Computed values

compound & space group & system & method & remark & result \\
\hline
trigonal caesium antimony chloride & P321 & - & BLYP & - & hole mass (harmonic mean over directions) 1.033 m_e \\
LiSbCr$_{2}$O$_{6}$ & Cmm2 & - & PBE+U & - & net moment 0.4 μB/atom \\
CdPb$_{3}$O$_{4}$ & P4mm & constrained to the CdSn$_{3}$O$_{4}$ lattice & PBE+D3(BJ) & doubtful & mean electron mass 1.37 m_e \\
CdHgTe$_{2}$ & P$\bar{4}$m2 & uniaxially strained by +2% along [100], zero transverse strain & DFT (PBEsol) & doubtful: the gap is so narrow that the bands may be crossed or inverted & calculated smallest direct gap 0.029 eV \\
WC-type molybdenum monocarbide & - & uniaxially strained by +1% along [0001], zero transverse strain & DFT (PBE) & - & mean distance to the nearest neighbour 2.208 Å; shortest distance from C to its first shell of neighbours 2.208 Å; longest distance from C to its first shell of neighbours 2.208 Å \\
PtNiCu$_{6}$ & P4/mmm & - & rSCAN & doubtful: it includes the strain energy of another functional's geometry & energy of formation 0.0 eV/atom \\
SnGe$_{5}$Si$_{2}$ & P3m1 & ordered P3m1 structure with 40% unlike-atom pairs & GFN1-xTB (tight binding) & - & volume 24 Å³/atom \\
ZrNiSi$_{2}$ & Pmc2$_{1}$ & - & MACE-MPA-0 (machine-learned potential) & - & energy of formation -0.4 eV/atom \\